DFT results

## orthorhombic LuMnGe (Pnma, #62)
DFT (r2SCAN) results
E_f: -0.67 eV per atom

## tetragonal LaSm2Nb3O12 (I41/amd, #141), temperature: 1200
PET-OMat corrected by r2SCAN, by classical dynamics results
average linear CTE (300–1200 K, MD with a DFT-corrected MLIP): 4.9 ×10⁻⁶ K⁻¹

## tetragonal CrOF3 (P42/mnm, #136)
r2SCAN+rVV10 results
remark: the magnetic order is undecided
largest local moment: 1.03 μB
μ_0M_s: 0.20 T
modulus of the electron spin polarization P(E_F): 100 %
lowest energy among non-FM spin configurations, referenced to FM: 4 meV per magnetic atom

## hexagonal ScHCl2 (P63/mmc, #194)
the RPA on formation and cohesion (on PBEsol's orbitals) results
compound formation energy from RPA total energies: -1.75 eV per atom
RPA cohesive energy: 3.77 eV per atom

## monoclinic Ba3In2As4 (C2/c, #15)
DFT (r2SCAN) results
E_f: -1.08 eV per atom

## orthorhombic La2MoO6 (Ccce, #68)
DFT (r2SCAN) results
crystallographic density D_x: 5.78 g/cm^3
cohesive energy (E_coh): 6.57 eV per atom

## TbCr2B6 (Immm)
DFT-PBE results
mean atomic volume: 9.2 Å^3/atom

## tetragonal BaMg2P2 (I4/mmm, #139)
DFT (r2SCAN) results
total magnetic moment per atom: 0.00 μB/atom